Within r²SCAN, Nb substituting for Si at the C-core basal-plane 90° Shockley partial in silicon carbide in P6<sub>3</sub>mc (4H polytype, Burgers vector 1/3⟨1-100⟩, line along ⟨11-20⟩, glide plane (0001), core structure: glide set, with the single-period reconstruction, one defect per 12.3 Å of line) (remark: not checked against measurements) is found to have an ε(+1/0) − E<sub>VBM</sub>,bulk at the core of 0.96 eV, an ε(0/-1) − E<sub>VBM</sub>,bulk at the core of 1.27 eV, a (+1/0) transition level above the bulk valence band maximum for the defect in bulk material of 1.78 eV and a (0/-1) transition level above the bulk valence band maximum for the defect in bulk material of 2.43 eV.